Task: estimate the GGA-PBE result for AuAgF7 (Imma, No. 74).
Answer: net magnetization 0.0 μB per atom

Task: estimate the r²SCAN result for PbBaAs (P4/nmm, No. 129).
Answer: shear modulus of elasticity 16 GPa and E 42 GPa